First-principles data

r²SCAN molecular dynamics gives a recoiling Si atom in Si2N2O (sinoite structure, axes c < b < a, bonded to 3 N and 1 O, 200-atom cell at 0 K, kicked about 3° off [010], 31° from pointing at a bonded neighbour, on a line that passes 0.9 Å from the N atom 1.5 Å ahead) a greatest kinetic energy of any other atom (after a recoil of 42.8 eV) of 10.0 eV, a greatest kinetic energy of any other atom (after a recoil of 46.9 eV) of 10.7 eV and a greatest kinetic energy of any other atom (after a recoil of 51.4 eV) of 11.4 eV.
r²SCAN molecular dynamics gives a primary F recoil in AlF3 (α-AlF3 structure, bonded to 2 Al, 176-atom cell at 0 K, kicked along [0.86 0.14 -1 0.32], 29° from pointing at a bonded neighbour, on a line that passes 0.9 Å from the Al atom 1.6 Å ahead) a greatest kinetic energy of any other atom (after a recoil of 11.9 eV) of 2.8 eV, a greatest kinetic energy of any other atom (after a recoil of 14.3 eV) of 3.4 eV, a greatest kinetic energy of any other atom (after a recoil of 17.2 eV) of 4.0 eV, a greatest kinetic energy of any other atom (after a recoil of 20.6 eV) of 4.7 eV, a greatest kinetic energy of any other atom (after a recoil of 24.8 eV) of 5.5 eV and a greatest kinetic energy of any other atom (after a recoil of 27.1 eV) of 5.9 eV.
r²SCAN molecular dynamics gives a primary Sb recoil in GaSb [F-43m, cubic] (bonded to 4 Ga, 144-atom cell at 0 K, kicked along [-0.08 -1 -0.75], 33° from pointing at a bonded neighbour, on a line that passes 0.7 Å from the Sb atom 4.3 Å ahead) a greatest kinetic energy of any other atom (after a recoil of 17.2 eV) of 4.6 eV.
r²SCAN molecular dynamics gives a primary Al recoil in AlAs [F-43m, cubic] (bonded to 4 As, 144-atom cell at 0 K, kicked along [-1 -0.72 0.65], 11° from pointing at a bonded neighbour, on a line that passes 0.5 Å from the As atom 2.4 Å ahead) a greatest kinetic energy of any other atom (after a recoil of 6.91 eV) of 3.4 eV, a greatest kinetic energy of any other atom (after a recoil of 8.29 eV) of 4.1 eV, a greatest kinetic energy of any other atom (after a recoil of 9.95 eV) of 5.1 eV, a greatest kinetic energy of any other atom (after a recoil of 11.9 eV) of 6.2 eV, a greatest kinetic energy of any other atom (after a recoil of 14.3 eV) of 7.6 eV and a greatest kinetic energy of any other atom (after a recoil of 17.2 eV) of 9.2 eV.